Compound, Space group, Case, Functional, Result
Y4SiAs2Se, No. 119, "(100)-oriented surface, 14.3 Å film", SOGGA, work function 3.86 eV
Ge5C, No. 164, -, r²SCAN, lattice constant a 3.783 Å; lattice constant c 18.58 Å